Simulation summary

formula; symmetry; functional; result
LiCa2Mn2Si5O14(OH); P-1; r²SCAN+U; "density of states effective mass for electrons 0.47 m_e; effective conduction band density of states (300 K) 8.1e+18 cm^-3; CB1–CB2 separation within the CBM spin channel 0.93 eV; DOS effective mass m*_DOS (holes) 18 m_e; valence-band effective DOS at 300 K 1.9e+21 cm^-3; energy separation to the next valence band of the same spin 0.00 eV"
monoclinic Na₂Co₂F₇; C2/m; r²SCAN+U; "density of states effective mass for electrons 8.3 m_e; effective conduction band density of states (300 K) 6e+20 cm^-3; CB1–CB2 separation within the CBM spin channel 0.03 eV; absolute energy difference between the majority- and minority-spin conduction band edges 3.21 eV; DOS effective mass m*_DOS (holes) 18 m_e; valence-band effective DOS at 300 K 2e+21 cm^-3"
NaCoCrF6; P-31c; r²SCAN+U; "density of states effective mass for electrons 38 m_e; effective conduction band density of states (300 K) 5.9e+21 cm^-3; CB1–CB2 separation within the CBM spin channel 0.00 eV; absolute energy difference between the majority- and minority-spin conduction band edges 0.01 eV; DOS effective mass m*_DOS (holes) 39 m_e; valence-band effective DOS at 300 K 6.2e+21 cm^-3"
orthorhombic LiCu₂O₂; Pnma; r²SCAN; "density of states effective mass for electrons 12 m_e; effective conduction band density of states (300 K) 1e+21 cm^-3; CB1–CB2 separation within the CBM spin channel 0.00 eV; effective hole mass 2.7 m_e; DOS effective mass m*_DOS (holes) 4.2 m_e; valence-band effective DOS at 300 K 2.1e+20 cm^-3"
tetragonal CsAuBr₃ perovskite; -; r²SCAN+rVV10; "density of states effective mass for electrons 1.4 m_e; effective conduction band density of states (300 K) 4.1e+19 cm^-3; spacing of the two lowest CBs 2.53 eV; effective hole mass 0.17 m_e; DOS effective mass m*_DOS (holes) 0.71 m_e; valence-band effective DOS at 300 K 1.5e+19 cm^-3"
triclinic C₃₄H₃₀N₄O₂; P1̄; r²SCAN+rVV10; "density of states effective mass for electrons 9.0 m_e; effective conduction band density of states (300 K) 6.8e+20 cm^-3; spacing of the two lowest CBs 0.04 eV; effective hole mass 5.3 m_e; DOS effective mass m*_DOS (holes) 4.4 m_e; valence-band effective DOS at 300 K 2.3e+20 cm^-3"
rhombohedral Gd₃InO₆; R3̄; r²SCAN; "density of states effective mass for electrons 0.49 m_e; effective conduction band density of states (300 K) 8.7e+18 cm^-3; CB1–CB2 separation within the CBM spin channel 1.00 eV; effective hole mass 4.2 m_e; DOS effective mass m*_DOS (holes) 8.7 m_e; valence-band effective DOS at 300 K 6.4e+20 cm^-3"
triclinic In₂CrSnBr₆; P1̄; r²SCAN+U+rVV10; "density of states effective mass for electrons 4.6 m_e; effective conduction band density of states (300 K) 2.5e+20 cm^-3; CB1–CB2 separation within the CBM spin channel 0.89 eV; absolute energy difference between the majority- and minority-spin conduction band edges 0.13 eV; effective hole mass 8.7 m_e; DOS effective mass m*_DOS (holes) 4.5 m_e"
monoclinic TiWO₄; P2/m; r²SCAN+U; "density of states effective mass for electrons 3.3 m_e; effective conduction band density of states (300 K) 1.5e+20 cm^-3; CB1–CB2 separation within the CBM spin channel 0.00 eV; effective hole mass 1.9 m_e; DOS effective mass m*_DOS (holes) 1.7 m_e; valence-band effective DOS at 300 K 5.8e+19 cm^-3"
orthorhombic trisodium phosphate; Pmn2₁; r²SCAN; "density of states effective mass for electrons 0.52 m_e; effective conduction band density of states (300 K) 9.5e+18 cm^-3; spacing of the two lowest CBs 2.25 eV; effective hole mass 20 m_e; DOS effective mass m*_DOS (holes) 20 m_e; valence-band effective DOS at 300 K 2.2e+21 cm^-3"
monoclinic Ca₆Te₅; C2/m; r²SCAN+rVV10; "density of states effective mass for electrons 1.3 m_e; effective conduction band density of states (300 K) 3.7e+19 cm^-3; spacing of the two lowest CBs 0.38 eV; effective hole mass 2.5 m_e; DOS effective mass m*_DOS (holes) 6.0 m_e; valence-band effective DOS at 300 K 3.7e+20 cm^-3"
tetragonal Ca₃NpN₄; I4/mmm; r²SCAN; "density of states effective mass for electrons 11 m_e; effective conduction band density of states (300 K) 9.6e+20 cm^-3; CB1–CB2 separation within the CBM spin channel 0.01 eV; DOS effective mass m*_DOS (holes) 25 m_e; valence-band effective DOS at 300 K 3.1e+21 cm^-3; energy separation to the next valence band of the same spin 0.10 eV"